First-principles data

## ordered Cs$_{0.5}$Rb$_{0.5}$NaBeF$_{4}$ (space group P3, #143)
PBEsol results
electron band mass: 0.58 m₀

## Co$_{3}$PdSi$_{4}$ (space group R3, #146)
LAK results
remark: doubtful: the average over energy may be far from the value at the Fermi level itself, and can even change the other way
density of states within about 0.4 eV of the Fermi energy: 0.355 states/eV per atom

## AuBe5-type LuCu$_{5}$
r²SCAN+SOC results
density of states within about 0.4 eV of the Fermi energy: 0.469 states/eV per atom

## TaNbCN (space group R3m), neutral N vacancy, 28-atom cell
LDA results
density of states within about 0.4 eV of the Fermi energy: 0.321 states/eV per atom

## AuCu$_{3}$Sn$_{4}$ (space group P$\bar{3}$m1, #164)
SevenNet-l3i5 (machine-learned potential) results
lowest zone-center optical phonon frequency (negative if imaginary): 47.41 cm⁻¹

## PtPdNi2Si2 (space group P3m1), (11-20) surface, 3.9 Å film
PBEsol results
density of states within about 0.2 eV of the Fermi energy: 0.696 states/eV per atom

## tetragonal WSi$_{2}$ (001) surface (space group I4/mmm, #139), 15.7 Å film
PW91 results
density of states within about 0.2 eV of the Fermi energy: 0.378 states/eV per atom

## Ga$_{6}$PAs$_{2}$Sb$_{3}$ (space group Pm, #6), neutral point defect V$_\text{Ga}$ (site 5 of 6), 24-atom cell, from the pure elements
PBE+D3 results
remark: doubtful: it includes the strain energy of another functional's geometry
E$_{f}$: 1.3 eV